Computed values

- lanthanum copper oxide (LaCu$_2$O$_4$) in I4$_1$/a: MACE-MPA-0 (machine-learned potential) C44 46.78 GPa, ν (Hill average) 0.350, polycrystalline longitudinal elastic wave velocity v$_l$ 5.547 km s⁻¹, transverse sound velocity v$_t$ of the polycrystalline aggregate 2.664 km s⁻¹, θ$_D$ from elastic constants 386.4 K
- intermetallic RuIrCuAl in P4mm: MACE-MPA-0 (machine-learned potential) C44 124.8 GPa, ν (Hill average) 0.302, polycrystalline longitudinal elastic wave velocity v$_l$ 5.276 km s⁻¹, transverse sound velocity v$_t$ of the polycrystalline aggregate 2.808 km s⁻¹, θ$_D$ from elastic constants 393.8 K
- intermetallic RhCu$_3$Al$_6$ in P3m1: PET-MAD-S 1.6 (machine-learned potential) C44 70.91 GPa, ν (Hill average) 0.234, polycrystalline longitudinal elastic wave velocity v$_l$ 6.545 km s⁻¹, transverse sound velocity v$_t$ of the polycrystalline aggregate 3.856 km s⁻¹, θ$_D$ from elastic constants 518.6 K
- Cs$_2$SeO$_3$ in P-3m1: SevenNet-l3i5 (machine-learned potential) C44 5.58 GPa, largest normal-mode wavenumber at the simulation cell's Brillouin-zone center 790.4 cm^-1, ν (Hill average) 0.352, polycrystalline longitudinal elastic wave velocity v$_l$ 2.662 km s⁻¹, transverse sound velocity v$_t$ of the polycrystalline aggregate 1.273 km s⁻¹, θ$_D$ from elastic constants 143.9 K
- zirconium iron platinum arsenide (Zr$_2$FePtAs$_2$) in I-42d: MACE-MPA-0 (machine-learned potential) C44 49.71 GPa, largest normal-mode wavenumber at the simulation cell's Brillouin-zone center 244.7 cm^-1, ν (Hill average) 0.361, polycrystalline longitudinal elastic wave velocity v$_l$ 4.919 km s⁻¹, transverse sound velocity v$_t$ of the polycrystalline aggregate 2.294 km s⁻¹, θ$_D$ from elastic constants 292.7 K
- intermetallic ZrPdAg in P6$_3$/mmc: EAM (force field) C44 8.56 GPa, ν (Hill average) 0.427, polycrystalline longitudinal elastic wave velocity v$_l$ 4.373 km s⁻¹, transverse sound velocity v$_t$ of the polycrystalline aggregate 1.557 km s⁻¹, θ$_D$ from elastic constants 198.4 K
- ordered Cd$_{0.4}$Hg$_{0.4}$Zn$_{0.2}$S in I-4m2: Stillinger-Weber (force field) C44 24.34 GPa, ν (Hill average) 0.326, polycrystalline longitudinal elastic wave velocity v$_l$ 4.201 km s⁻¹, transverse sound velocity v$_t$ of the polycrystalline aggregate 2.135 km s⁻¹, θ$_D$ from elastic constants 247.6 K
- intermetallic VPt$_7$ in I4/mmm: MEAM (force field) C44 94.10 GPa, ν (Hill average) 0.367, polycrystalline longitudinal elastic wave velocity v$_l$ 4.456 km s⁻¹, transverse sound velocity v$_t$ of the polycrystalline aggregate 2.039 km s⁻¹, θ$_D$ from elastic constants 278.9 K
- zirconium platinum germanide (ZrPt$_7$Ge$_2$) in I4/mmm: MACE-MPA-0 (machine-learned potential) C44 65.26 GPa, ν (Hill average) 0.362, polycrystalline longitudinal elastic wave velocity v$_l$ 4.128 km s⁻¹, transverse sound velocity v$_t$ of the polycrystalline aggregate 1.922 km s⁻¹, θ$_D$ from elastic constants 252.0 K
- intermetallic TiNbMnRu in F-43m: GGA-PBEsol C44 77.77 GPa, ν (Hill average) 0.310, polycrystalline longitudinal elastic wave velocity v$_l$ 6.518 km s⁻¹, transverse sound velocity v$_t$ of the polycrystalline aggregate 3.418 km s⁻¹, θ$_D$ from elastic constants 471.2 K
- intermetallic Hf$_5$Fe$_4$Cu in P4/mmm: PET-OMat-S (machine-learned potential) C44 59.56 GPa, ν (Hill average) 0.304, polycrystalline longitudinal elastic wave velocity v$_l$ 4.414 km s⁻¹, transverse sound velocity v$_t$ of the polycrystalline aggregate 2.342 km s⁻¹, θ$_D$ from elastic constants 311.1 K
- intermetallic PtAgCu$_2$ in R-3m: EAM (force field) C44 34.91 GPa, ν (Hill average) 0.361, polycrystalline longitudinal elastic wave velocity v$_l$ 3.872 km s⁻¹, transverse sound velocity v$_t$ of the polycrystalline aggregate 1.806 km s⁻¹, θ$_D$ from elastic constants 252.3 K